β-Si3N4(10-10) with 9.1 × 10¹⁴ Cl atoms/cm² adsorbed on the previously clean surface, cell area 1.32 nm² by rev-vdW-DF2//r2SCAN+rVV10 (remark: a rebuilt layer, which a real surface needn't reach) -> change in the vacuum level from the unmodified surface, with potentials aligned deep in the slab -0.03 eV
Si(100)-p(2×2) + 10.2 H/nm², adsorbed on the bare buckled-dimer surface, cell area 1.18 nm² by rev-vdW-DF2//r2SCAN+rVV10 (remark: a rebuilt layer, which a real surface needn't reach; r2SCAN+rVV10 missed its lab check on level shifts) -> change in the vacuum level from the unmodified surface, with potentials aligned deep in the slab -0.30 eV
initially pristine wurtzite-phase ZnO (10-10) after 1 O → 2 F exchange at 0.7 O per nm², cell area 1.34 nm² by HSE06//r2SCAN+rVV10 -> change in the vacuum level from the unmodified surface, with potentials aligned deep in the slab 0.24 eV
fluorinated β-Ga2O3(010) (rearranged, terminal + bridging F) with 0.7 HF/nm² adsorbed, cell area 1.37 nm² by r2SCAN+rVV10 (remark: a rebuilt layer, which a real surface needn't reach) -> change in the vacuum level from the unmodified surface, with potentials aligned deep in the slab -0.07 eV